First-principles data

Ga4PtCu3 (P4/mmm, No. 123) by PET-OMat-S (machine-learned potential) (remark: doubtful: the cell is unstable against strain in DFT) -> elastic constant C11 131.1 GPa, elastic constant C12 89.76 GPa, elastic constant C13 85.60 GPa, elastic constant C33 117.4 GPa, elastic constant C44 -4.83 GPa